Calculated properties

Crystal	Functional	Barrier height for electrons going from the bottom layer to the top layer [eV]
ZrNCl/PtSe2 bilayer	r²SCAN+rVV10 with HSE06 band edges	-0.431